Calculated properties

Q: What does r²SCAN give for Ni substituting for Co in inverse Heusler Fe2CoSi (F-43m) (1 in 8)?
A: The substitutional energy is -0.1 eV.

Task: estimate the r²SCAN+SOC result for Bi substituting for Hf in HfNb4MoN6 (R3) (1 in 4) (remark: doubtful: it includes the strain energy of another functional's geometry).
Answer: substitutional energy 8.6 eV